At the mBJ level, Bi1 Mg2 N4 Sb1 (No. 31) shows an electron effective mass of 0.55 electron masses.
At the SevenNet-l3i5 (machine-learned potential) level, a (100) slab of Ba1 Bi1 F1 S2 (No. 129) (6.3 Å film) shows a surface energy of 0.51 J/m².
At the HSE06 level, C3 Hf5 Nb1 (No. 157) shows a volume of 16.1 Å³ per atom.
At the PET-OMAD-S (machine-learned potential) level, Si substituting for As (site 2 of 2) in B5P2As2Sb (R3m) (1 in 6) shows a substitution energy of 0.52 eV.
According to LDA, a (10-10) slab of K1 Rh1 Se2 (No. 164) (9.9 Å film) has an ionization energy of 4.15 eV.
According to r²SCAN, a neutral Cr vacancy in a sheet of LiCrBr4 (36-atom cell) has an electron affinity of 6.94 eV.
At the HSE03 level, the (10-10) surface of Zr2TiAl3 (P63/mmc) (14.0 Å film) shows a computed band gap of 0.00 eV.
According to PBEsol, a (001) slab of La4 O1 Zn2 (No. 139) (14.6 Å film) has a work function of 2.33 eV.
At the HISS level, an In-on-Pb substitution (In_Pb) in a sheet of Pb1 Se1 Te1 Zn1 (1 in 9) shows a computed widest gap near the Fermi level of 0.897 eV, a computed gap between filled and empty levels of 0.852 eV, a net spin moment of the cell of 1 μB and a largest spin moment on one atom of 0.148 μB.
At the BEEF-vdW level, a (100) slab of Fe7 Ir1 (No. 139) (10.1 Å film) shows a magnetic moment of 2.45 μB per atom.
According to PBEsol, Mg4STe3 (Cm) has a lattice constant a of 7.624 Å, a lattice constant b of 4.405 Å, a lattice constant c of 14.71 Å, a density of 3.494 g/cm³, a mean distance to the nearest neighbour of 2.652 Å and a mean distance from Mg to its 4 nearest neighbours of 2.709 Å.
At the r²SCAN level, Fe1 Sn3 Sr1 (No. 42) shows a density of states within about 0.4 eV of the Fermi level of 0.541 states/eV per atom, a spin polarisation near the Fermi level of -38.14 % and a largest spin moment on one atom of 2.061 μB.
At the r²SCAN level, Fe substituting for Ni in CoNiCuAl3 (P4mm) (1 in 4) shows a lattice constant a of 2.879 Å, a lattice constant c of 8.697 Å, a mean distance from the doped site to its 8 nearest neighbours of 2.475 Å and a change in volume per atom of 0.163 %.
At the HSE06 level, a slab model of the (110) surface of Al1 Au2 (about 8 Å thick) (remark: doubtful) shows a work function of 4.64 eV.
According to PET-OMat-S (machine-learned potential), Au1 Mn1 Zr6 (No. 65) has a volume of 20.6 Å³ per atom.
At the vdW-DF3-opt2 level, Ba1 Br3 Rb1 (No. 59) shows an electron effective mass of 0.37 electron masses.
According to HSE12s, Co1 Mn2 O4 S2 (No. 8) has a magnetic moment of 0.59 μB per atom.
According to HSE06, a (10-10) slab of Li1 Se2 Zr1 (No. 164) (9.6 Å film) has a work function of 4.50 eV.
At the MS0 level, neutral antisite Nb on the Ti sublattice (Nb_Ti) (site 3 of 3) in N6 Nb1 Ti3 Zr2 (No. 156) (48-atom cell) (remark: doubtful: the cells may differ in a second way, such as a distortion that only some of them made, so their differences needn't come from the stated change) shows a density of states within about 0.4 eV of the Fermi level of 0.366 states/eV per atom.
According to MS-B86bl, a (100) slab of perovskite CaPbO3 (8.9 Å film) (remark: doubtful: it includes the strain energy of another functional's geometry) has a surface energy of 0.84 J/m².
At the PBEsol level, a (101) slab of B2 Hf2 Mn1 (No. 127) (8.7 Å film) shows a density of states within about 0.2 eV of the Fermi level of 0.559 states/eV per atom, a spin polarisation near the Fermi level of -9.39 % and a largest spin moment on one atom of 2.733 μB.
According to r²SCAN, Fe1 Ni2 (No. 164) has a lattice constant a of 2.490 Å and a lattice constant c of 6.119 Å.
At the vdW-DF-cx level, a neutral Au vacancy defect (Vac_Au) in As1 Au1 Pd5 (No. 123) (28-atom cell, from the pure elements) (remark: doubtful: it includes the strain energy of another functional's geometry) shows a formation energy of 2.17 eV.
According to r²SCAN+rVV10, SnSi3 (C2/m) has a density of states within about 0.4 eV of the Fermi level of 0.167 states/eV per atom.
According to PBEsol, a Ni-on-Fe substitution (Ni_Fe) in Fe2AlB2 MAB phase (1 in 10) has a lattice constant a of 2.900 Å, a lattice constant b of 11.04 Å, a lattice constant c of 2.780 Å, a mean distance from the doped site to its 6 nearest neighbours of 2.127 Å and a change in volume per atom of 0.224 %.
At the vdW-DF-cx level, a Zn-on-Pt substitution (Zn_Pt) in Au3 Pt1 (No. 25) (1 in 8) shows a density of states within about 0.4 eV of the Fermi level of 0.406 states/eV per atom.
According to HSE06, a neutral La vacancy defect (Vac_La) (site 3 of 5) in Al1 La14 Y1 (No. 123) (32-atom cell) has a density of states within about 0.4 eV of the Fermi level of 1.242 states/eV per atom.
At the PBEsol level, Mn3Fe5 (Pmm2) (remark: doubtful) shows a formation energy of -0.05 eV per atom.
At the PBEsol level, Cr3 Rh4 (No. 12) shows a formation energy of -0.02 eV per atom.
At the PBEsol level, Cu1 S1 Sc1 Se1 (No. 12) shows a formation energy of -1.25 eV per atom.
At the HSE06 level, a Fe-on-Co substitution (Fe_Co) (site 2 of 2) in Al6 Co2 Ni3 Rh1 (No. 38) (1 in 4) shows a density of states within about 0.4 eV of the Fermi level of 0.275 states/eV per atom.
At the optPBE-vdW level, a (10-10) slab of In3 La3 Pt2 (No. 189) (20.2 Å film) shows a work function of 3.16 eV.